Pb5CdSe3Te3 (space group P1) by DFT (r2SCAN) -> calculated widest gap near the Fermi level 0.873 eV, calculated gap between filled and empty levels 0.873 eV
Ta3NbMn2 (space group P4/mmm) by DFT (r2SCAN) -> density of states within about 0.2 eV of the Fermi level 0.494 states/eV per atom
Ca2AgTeO6 (space group P1), neutral O-site vacancy (site 2 of 6), 30-atom cell, μ_i = μ_i(pure element) by hybrid DFT (HSE06) (remark: doubtful: it includes the strain energy of another functional's geometry) -> formation energy -0.99 eV
GaGeSe (space group R-3m), sheet, 1-layer by rVV10 -> cleavage energy 0.33 J/m²
TaWS2Se2 (space group R3m), Br-for-Se substitution (next to 3 W), 1-in-8 replacement by optB88-vdW (remark: doubtful: it includes the strain energy of another functional's geometry) -> substitution energy 0.74 eV
PdSi2P3 (space group Imm2) by hybrid DFT (HSE06) -> density of states within about 0.4 eV of the Fermi level 0.093 states/eV per atom
Zr2Zn3 (space group Fdd2) by r2SCAN+rVV10 -> formation energy -0.29 eV per atom
Pd7InGe2 (space group Fmmm) by DFT (r2SCAN) -> lattice constant a 5.710 Å, lattice constant b 5.711 Å, lattice constant c 19.85 Å
BaRuZnP (space group P4/nmm), (100) surface, 5.9 Å film by DFT (r2SCAN) -> work function 3.16 eV
tetragonal ZnV2O4, K-for-vanadium substitution, 1-in-8 replacement by vdW-DF2 (remark: not the ground state) -> density of states within about 0.4 eV of the Fermi level 0.525 states/eV per atom, spin polarisation near the Fermi level 79.94 %, net spin moment of the cell 11.98 μB, largest spin moment on one atom 1.750 μB
Zr2Si (space group I4/mcm), Rh-for-Zr substitution, 1-in-16 replacement by MS1 (remark: doubtful: it includes the strain energy of another functional's geometry) -> substitution energy 0.75 eV
AuNbS3 (space group P2_1/m) by HSE06+D3 -> volume 21.3 Å³ per atom
PbSbO2I (space group Cmcm) by MACE-MPA-0 (machine-learned potential) -> shear modulus (Hill average) 16.93 GPa, Young's modulus (Hill average) 44.42 GPa, Poisson's ratio (Hill average) 0.312, longitudinal speed of sound in a polycrystal 2.954 km/s, transverse speed of sound in a polycrystal 1.544 km/s, elastic Debye temperature 181.3 K
TaMoSi (space group P-62m), Re-for-Mo substitution, 1-in-9 replacement by DFT (r2SCAN) -> substitution energy -0.31 eV
HfTa2WC4 (space group P2/m) by MACE-MPA-0 (machine-learned potential) -> elastic Debye temperature 554.9 K
PbGe3O8 (space group P2) by TM (remark: doubtful: the cell isn't fully relaxed) -> electron effective mass 0.15 electron masses
Y3AsS2 (space group Immm), (100) surface, 5.9 Å film by DFT (r2SCAN) -> surface energy 1.26 J/m²
Pt3TeS2Se3 (space group Cm), sheet, thickness of 2 layers by HSE06+D3(BJ) (remark: doubtful) -> ionization energy 5.14 eV
Ba2Ta5O9 (space group P4/mmm), neutral O-site vacancy (site 1 of 4), periodic cell with 32 atoms by DFT-PBEsol -> density of states within about 0.4 eV of the Fermi level 0.243 states/eV per atom
Fe3Co2Ni(11-20) surface (space group P3m1), film 4.9 angstroms in thickness by HISS (remark: not the ground state; doubtful: the cells may be in different spin or electronic states, so their differences needn't come from the stated change) -> density of states within about 0.2 eV of the Fermi level 0.134 states/eV per atom, spin polarisation near the Fermi level 61.36 %
AuInSn (space group F-43m) by DFT (LDA) -> formation energy -0.16 eV per atom
Pt12HfIn7 (space group P-6m2), near configuration by DFT (r2SCAN) -> lattice constant a 5.616 Å, lattice constant c 27.69 Å, shortest distance between the two Hf atoms 3.242 Å
BiAs3S6 (space group P2_1/m), Te-for-S substitution (site 1 of 6), 1-in-24 replacement by rVV10 -> substitution energy 0.37 eV
Nb3B2 (space group P4/mbm), Zn substituting for Nb (12-fold site), 1 in 18 by DFT (r2SCAN) -> substitution energy 1.03 eV
YWC2 (space group Pnma), (110) surface, 5.8 Å film by hybrid DFT (HSE06) (remark: doubtful: it includes the strain energy of another functional's geometry) -> surface energy 2.38 J/m²
A15 Nb3Pt (space group Pm-3n), Ta substituting for Pt, 1 in 8 by r2SCAN+SOC -> density of states within about 0.4 eV of the Fermi level 0.925 states/eV per atom
Tl2CS3 (space group C2/c) by DFT (r2SCAN) -> volume 25.6 Å³ per atom
Ca2Cu4GeAs3 (space group C222) by DFT (r2SCAN) -> lattice constant a 5.787 Å, lattice constant b 5.807 Å, lattice constant c 10.37 Å
YAuIn(10-10) surface (space group P-62m), film 6.6 angstroms in thickness by PET-OMAD-S (machine-learned potential) -> surface energy 1.27 J/m²
Ba2ScIrO6 (space group Fm-3m), Br-for-O substitution, 1-in-18 replacement by optPBE-vdW (remark: doubtful: it includes the strain energy of another functional's geometry) -> substitution energy 3.66 eV
Mg14GaSn (space group P-6m2), neutral Mg vacancy (next to 1 Ga, 10 Mg and 1 Sn), 32-atom cell, from the pure elements by PET-OMat-S (machine-learned potential) -> formation energy 0.67 eV
Sr2InSn (space group P21/m), (100) surface, 12.5 Å film by rev-vdW-DF2 -> density of states within about 0.2 eV of the Fermi level 0.710 states/eV per atom